PBEsol run on triclinic Ba3SrHf2SeS7 in P1, No. 1 (remark: doubtful) finished: direction-averaged hole mass mh (harmonic mean) = 2.074 mₑ
optB88-vdW+U run on monoclinic MgZnCdSe2Te in Cm, No. 8 finished: direction-averaged hole mass mh (harmonic mean) = 0.340 mₑ
PBEsol run on monoclinic CsK3Au2Bi2 in Pm, No. 6 (remark: doubtful) finished: direction-averaged hole mass mh (harmonic mean) = 1.637 mₑ
r2SCAN+rVV10 run on trigonal SnInPSe in P3m1, No. 156 finished: direction-averaged hole mass mh (harmonic mean) = 0.160 mₑ
TM run on monoclinic Cs2AcLaSeS3 in Pm, No. 6 finished: direction-averaged hole mass mh (harmonic mean) = 0.826 mₑ, alloy formation enthalpy from the P2/m parent compounds Cs2AcLaS4 and Cs2AcLaSe4 = 1.347 meV/atom
mTASK run on hexagonal In2GaAlO6 in P-6m2, No. 187 (remark: doubtful) finished: direction-averaged hole mass mh (harmonic mean) = 1.989 mₑ
PBEsol run on orthorhombic SnSiO4 in P2221, No. 17 finished: direction-averaged hole mass mh (harmonic mean) = 2.942 mₑ, G_VRH = 17.16 GPa, E_VRH = 42.57 GPa, isotropic Poisson ratio (VRH) = 0.240, longitudinal wave speed cL in a polycrystal = 3.894 km s⁻¹
WC run on Mg2PdO4 in Cmmm finished: direction-averaged hole mass mh (harmonic mean) = 1.923 mₑ